Q: What does r2SCAN give for Mg incorporated on the Al sublattice (site 1 of 3) in Ga3Al3P5Sb (No. 8) (on 1 of 9 sublattice sites)?
A: The calculated largest eigenvalue gap in the neighborhood of the Fermi level is 0.945 eV and the calculated energy separation between the highest filled and lowest empty states is 0.000 eV.

Q: What does r2SCAN give for ordered Sr0.5Ca1.5Zn (No. 123)?
A: The cell length a is 3.756 Å, the lattice parameter c is 13.62 Å, the ρ_calc is 2.927 g/cm^3, the avg. NN distance rNN is 3.281 Å and the minimum interatomic distance is 3.180 Å.

Q: What does r2SCAN+D4 give for the (010) face of ordered BeHg0.5Zn0.5S2 (No. 8) (9.2 Å slab) (remark: doubtful: it includes the strain energy of another functional's geometry)?
A: The surface energy σ is 0.4 J m-2.

Q: What does r2SCAN give for AuGaSe2 (No. 33)?
A: The effective mass of electrons is 0.30 m_0.

Task: estimate the HSE06 result for the (001) face of Pd2Au3Sn2 (No. 12) (7.7 Å slab).
Answer: average DOS within approximately ±0.2 eV of the Fermi level 0.322 states/eV per atom

Task: estimate the LDA result for the (110) face of Sn2OFBr (No. 67) (7.7 Å slab) (remark: doubtful: it includes the strain energy of another functional's geometry).
Answer: surface energy σ 0.5 J m-2

Q: What does PBEsol give for Na2CdSiSe4 (No. 121)?
A: The bulk modulus is 30 GPa.

Q: What does r2SCAN give for a neutral I-site vacancy in KHgC2N2I (No. 63) (28-site supercell)?
A: The calculated largest eigenvalue gap in the neighborhood of the Fermi level is 2.807 eV and the calculated energy separation between the highest filled and lowest empty states is 0.000 eV.

Q: What does r2SCAN+D4 give for a neutral Cs vacancy in Cs2SeF2Cl4 (I4/mmm) (36-atom cell, from the pure elements)?
A: The formation enthalpy is 5.6 eV.

Task: estimate the r2SCAN result for a (010)-oriented film of Au5Cu (~8 Å slab cut parallel to {11-20} of the hexagonal parent structure, with Pd occupying the outermost Au sites).
Answer: work function φ 4.8 eV

Q: What does HSE06 give for La2Pd6SnGe (C2/m)?
A: The average volume per atom is 21 Å³ per atom.

Task: estimate the HSE06 result for S incorporated on the P sublattice (site 3 of 3) in InAl2P3 (No. 9) (on 1 of 24 sublattice sites).
Answer: calculated largest eigenvalue gap in the neighborhood of the Fermi level 2.256 eV and calculated energy separation between the highest filled and lowest empty states 0.000 eV